Calculated properties

At the r2SCAN on HSE06 geometries level, Ga on Si's site next to interstitial H in 4H-SiC (space group P63mc) (4H polytype, charge -1, spin 1/2, on the quasi-cubic site of Si, about Cs symmetry, nucleus: C with 3 Si at 1.85 to 1.87 Å, 1 Ga at 2.01 Å and 1 H at 2.07 Å, 2.07 Å from the atom with the most spin, mean of 2 alike) (remark: this charge is never the stable one) shows a net unpaired spin inside the atomic Voronoi polyhedron of 0.046 electrons.
At the DD-PBE0 on HSE06 geometries level, $\mathrm{Y_{Hf}}$-$\mathrm{Al_{Hf}}$ in ordered Hf$_{0.5}$Zr$_{0.5}$O$_{2}$ (space group Pc, monoclinic) (polar orthorhombic phase, Hf and Zr in alternate (001) planes, charge -1, spin 1/2, about C1 symmetry, nucleus: Y with 7 O at 2.14 to 2.56 Å, part of the defect, 2.56 Å from the atom with the most spin) (remark: this charge is never the stable one) shows a net unpaired spin inside the atomic Voronoi polyhedron of 0.001 electrons.
At the r2SCAN on HSE06 geometries level, vanadium (V, which isn't a vacancy) on C's site in C (space group Fd-3m) (charge -1, spin 1, about Td symmetry, nucleus: C with 4 C at 1.52 to 1.55 Å, 3.92 Å from the atom with the most spin, mean of 12 alike) shows a net unpaired spin inside the atomic Voronoi polyhedron of 0.002 electrons.
At the HSE06 level, $\mathrm{Sn_{Ga}}$-$\mathrm{N_{O}}$ in monoclinic Ga$_{2}$O$_{3}$ (charge +1, spin 1/2, on the Ga site with 6 O at a mean 2.00 Å and the O site with 3 Ga at a mean 1.87 Å, about Cs symmetry, nucleus: Sn with 5 O at 2.03 to 2.11 Å and 1 N at 2.05 Å, part of the defect, 2.05 Å from the atom with the most spin) shows a net unpaired spin inside the atomic Voronoi polyhedron of -0.003 electrons, a s-projected spin magnetization within the atom's PAW sphere of -0.007 electrons, a site-projected net spin of p character (PAW sphere) of -0.008 electrons, a d-projected spin magnetization within the atom's PAW sphere of 0.004 electrons and a f-orbital spin population in the atom's PAW sphere of 0.005 electrons.
At the HSE06 level, W on Hf's site next to interstitial H in monoclinic HfO2 (space group P21/c) (charge +1, spin 1, about C1 symmetry, nucleus: W with 7 O at 2.01 to 2.19 Å, part of the defect and with the most spin) shows a net unpaired spin inside the atomic Voronoi polyhedron of 1.530 electrons, a s-projected spin magnetization within the atom's PAW sphere of 0.073 electrons, a site-projected net spin of p character (PAW sphere) of 0.006 electrons, a d-projected spin magnetization within the atom's PAW sphere of 1.450 electrons and a f-orbital spin population in the atom's PAW sphere of 0.001 electrons.
According to r2SCAN on HSE06 geometries, a $\mathrm{Mn_{Sn}}$ center in rutile SnO$_{2}$ (charge -1, spin 2, about C2h symmetry, nucleus: Sn with 6 O at 2.04 to 2.08 Å, 3.69 Å from the atom with the most spin, mean of 4 alike) has a net unpaired spin inside the atomic Voronoi polyhedron of 0.004 electrons.
At the HSE06 level, a $\mathrm{Fe_{Ge}}$ center in α-Ge (at the measured lattice, charge -2, spin 2, about D2d symmetry, nucleus: Ge with 4 Ge at 2.44 to 2.45 Å, 6.18 Å from the atom with the most spin, mean of 8 alike) shows a net unpaired spin inside the atomic Voronoi polyhedron of 0.011 electrons, a s-projected spin magnetization within the atom's PAW sphere of 0.003 electrons and a site-projected net spin of p character (PAW sphere) of 0.004 electrons.
At the r2SCAN on HSE06 geometries level, a $\mathrm{Ga_{P}}$ center in zinc blende InP (space group F$\bar{4}$3m, cubic) (charge +3, spin 1/2, about Cs symmetry, nucleus: In with 4 P at 2.54 to 2.58 Å, 6.51 Å from the atom with the most spin, mean of 2 alike) (remark: this charge is never the stable one) shows a net unpaired spin inside the atomic Voronoi polyhedron of 0.007 electrons.
According to PBEsol on HSE06 geometries, $\mathrm{Nb_{Zr}}$-$\mathrm{F_{O}}$ in m-ZrO$_{2}$ (charge +1, spin 1/2, on the O site with 3 Zr at a mean 2.09 Å, about C1 symmetry, nucleus: F with 2 Zr at 2.15 to 2.28 Å and 1 Nb at 2.23 Å, part of the defect, 2.23 Å from the atom with the most spin) has a net unpaired spin inside the atomic Voronoi polyhedron of 0.036 electrons.
According to PBEsol on HSE06 geometries, $\mathrm{Ti_{Si}}$-$\mathrm{P_{Si}}$ in beta-Si$_{3}$N$_{4}$ (charge -2, spin 1/2, about C1 symmetry, nucleus: Si with 4 N at 1.67 to 1.75 Å, 3.1 Å from the atom with the most spin) has a net unpaired spin inside the atomic Voronoi polyhedron of 0.004 electrons.
At the r2SCAN on HSE06 geometries level, $\mathrm{Y_{La}}$-$\mathrm{Y_{La}}$ in hexagonal La$_{2}$O$_{3}$ (charge -1, spin 1/2, about C1 symmetry, nucleus: La with 7 O at 2.34 to 2.93 Å, 3.79 Å from the atom with the most spin) (remark: the defect's images may have set the spin's place) shows a net unpaired spin inside the atomic Voronoi polyhedron of 0.087 electrons.
According to r2SCAN on HSE06 geometries, $\mathrm{Bi_{Si}}$-$\mathrm{Au_{Si}}$ in diamond cubic Si (space group Fd$\bar{3}$m, cubic) (charge -1, spin 1/2, about C1 symmetry, nucleus: Si with 4 Si at 2.36 to 2.37 Å, 5.93 Å from the atom with the most spin) has a net unpaired spin inside the atomic Voronoi polyhedron of 0.036 electrons.
At the HSE06 level, $\mathrm{Li_{i}}$-$\mathrm{C_{O}}$ in α-quartz SiO$_{2}$ (charge 0, spin 1/2, about C1 symmetry, nucleus: Si with 3 O at 1.61 to 1.63 Å and 1 C at 1.83 Å, 1.83 Å from the atom with the most spin) shows a net unpaired spin inside the atomic Voronoi polyhedron of 0.017 electrons, a s-projected spin magnetization within the atom's PAW sphere of -0.005 electrons, a site-projected net spin of p character (PAW sphere) of -0.004 electrons and a d-projected spin magnetization within the atom's PAW sphere of 0.007 electrons.
According to r2SCAN on HSE06 geometries, Mg on Al's site next to S on N's site in wurtzite AlN (space group P63mc) (charge +1, spin 1/2, about Cs symmetry, nucleus: Al with 4 N at 1.87 to 1.90 Å, 1.9 Å from the atom with the most spin, mean of 2 alike) has a net unpaired spin inside the atomic Voronoi polyhedron of -0.005 electrons.
According to HSE06, a $\mathrm{Rh_{i}}$ center in sapphire (Al$_{2}$O$_{3}$) (charge +1, spin 1, about S6 symmetry, nucleus: Rh with 6 O at 2.15 Å and 2 Al at 2.24 Å, part of the defect and with the most spin) has a net unpaired spin inside the atomic Voronoi polyhedron of 1.511 electrons, a s-projected spin magnetization within the atom's PAW sphere of -0.001 electrons, a site-projected net spin of p character (PAW sphere) of -0.006 electrons and a d-projected spin magnetization within the atom's PAW sphere of 1.527 electrons.
According to HSE06, $\mathrm{Si_{Hf}}$-$\mathrm{F_{O}}$ in HfSiO$_{4}$ (space group I4$_{1}$/amd, tetragonal) (charge +2, spin 1/2, about C1 symmetry, nucleus: Si with 5 O at 1.69 to 1.93 Å and 1 Si at 2.52 Å, part of the defect, 3.15 Å from the atom with the most spin) has a net unpaired spin inside the atomic Voronoi polyhedron of -0.002 electrons.
At the DD-PBE0 on HSE06 geometries level, a $\mathrm{Pt_{Mg}}$ center in rock salt MgO (charge 0, spin 1, about Oh symmetry, nucleus: Pt with 6 O at 2.23 Å, part of the defect and with the most spin) shows a net unpaired spin inside the atomic Voronoi polyhedron of 1.380 electrons.
According to r2SCAN on HSE06 geometries, $\mathrm{Se_{As}}$-$\mathrm{N_{As}}$ in zinc blende GaAs (charge 0, spin 1/2, about Cs symmetry, nucleus: Ga with 4 As at 2.45 to 2.47 Å, 4.31 Å from the atom with the most spin, mean of 2 alike) (remark: this charge is never the stable one; the cell is far too small for this state) has a net unpaired spin inside the atomic Voronoi polyhedron of 0.022 electrons.
According to HSE06, a $\mathrm{Co_{Si}}$ center in zinc blende Si$_{0.5}$Ge$_{0.5}$ (space group F$\bar{4}$3m, cubic) (an ordered alloy, charge 0, spin 1/2, about C3v symmetry, nucleus: Si with 4 Ge at 2.39 to 2.40 Å, 7.84 Å from the atom with the most spin, mean of 3 alike) (remark: may be spin-contaminated) has a net unpaired spin inside the atomic Voronoi polyhedron of 0.002 electrons and a site-projected net spin of p character (PAW sphere) of 0.001 electrons.
At the DD-PBE0 on HSE06 geometries level, a $\mathrm{Ni_{Si}}$ center in Si$_{2}$N$_{2}$O (space group Cmc2$_{1}$, orthorhombic) (charge -2, spin 1, about C1 symmetry, nucleus: Si with 1 O at 1.65 Å and 3 N at 1.65 to 1.76 Å, 2.99 Å from the atom with the most spin) shows a net unpaired spin inside the atomic Voronoi polyhedron of 0.005 electrons.
According to PBEsol on HSE06 geometries, Fe on Ga's site next to Mg on Ga's site in wurtzite GaN (space group P63mc) (charge 0, spin 2, about Cs symmetry, nucleus: Ga with 4 N at 1.91 to 1.98 Å, 3.21 Å from the atom with the most spin, mean of 2 alike) has a net unpaired spin inside the atomic Voronoi polyhedron of 0.011 electrons.
According to HSE06, $\mathrm{Zn_{Ga}}$-$\mathrm{Cd_{Ga}}$ in zinc blende GaP (space group F$\bar{4}$3m, cubic) (charge -1, spin 1/2, about Cs symmetry, nucleus: Ga with 4 P at 2.31 to 2.37 Å, 2.31 Å from the atom with the most spin, mean of 2 alike) has a net unpaired spin inside the atomic Voronoi polyhedron of -0.001 electrons, a s-projected spin magnetization within the atom's PAW sphere of -0.003 electrons, a site-projected net spin of p character (PAW sphere) of -0.007 electrons and a d-projected spin magnetization within the atom's PAW sphere of 0.008 electrons.
According to DD-PBE0 on HSE06 geometries, $\mathrm{Ga_{Zn}}$-$\mathrm{Ag_{Zn}}$ in B4 ZnO (charge +1, spin 1/2, about C1 symmetry, nucleus: Ag with 4 O at 2.08 to 2.43 Å, part of the defect and with the most spin) has a net unpaired spin inside the atomic Voronoi polyhedron of 0.439 electrons.